First-principles data

crystal  case  theory  remark  mean nearest-neighbour distance of strontium [Å]  smallest first-neighbour distance around strontium [Å]  maximum nearest-neighbour distance of Sr [Å]  displacement of the Sr atom from its ideal lattice site [Å]  mean radius R1 of the replaced atom's first coordination shell in the dopant-free host [Å]
crystalline InGaZnO4 (R3m) at a substitutional Sr doping level of 3.1×10²¹/cm³ (Zn-site fraction 25%)  crystal with Ga and Zn in separate layers, periodic array of neutral dopants, at the undoped r2SCAN lattice, site symmetry 3m  r²SCAN  not checked against measurements  2.263  2.237  2.272  0.09  1.987